Computed values

Compound, System, Functional, Remark, Result
S substituting for Al at the coincidence interface of Al3Sc(111) with Ta-terminated WC-type TaN(0001), "one solute atom per 0.87 nm², matched at 1:4 surface cells, rotated by 0°, TaN strained by -1.6% and -1.6%", RPBE, "not checked against measurements; an idealized interface, with no sites tried inside the TaN", "E_seg,min (from a substitutional site in bulk Al₃Sc, negative if bound) -0.25 eV"
"Al₃Sc (L12, Cu3Au structure type), Σ5 (210)[001] symmetric tilt GB, W on Al site", "substitutional at an Al site 3.9 Å from the GB plane, one solute per 1.12 nm²", r2SCAN, not checked against measurements, "bulk-to-segregation-site energy difference for the solute, substitutional in bulk Al₃Sc as reference (negative = exothermic segregation) -0.37 eV"